HSE06 on r2SCAN geometries gives c-SrTiO3:Sb (Pm-3m) with Sb_Ti on 12.5% of Ti sites, 2.1×10²¹ cm⁻³ (neutral dopants arranged periodically, fixed undoped r2SCAN cell, without spin-orbit interaction) (remark: this method missed its lab check; forms that distort the whole host were lower) an electron optical effective mass of 0.783 m_e and a bare plasma energy of 1.92 eV. HSE06 on r2SCAN geometries gives c-BN:Sn (F-43m) with Sn_B on 6.25% of B sites, 5.3×10²¹ cm⁻³ (neutral dopants arranged periodically, fixed undoped r2SCAN cell, without spin-orbit interaction) (remark: this method missed its lab check) an electron optical effective mass of 0.531 m_e and a bare plasma energy of 3.72 eV.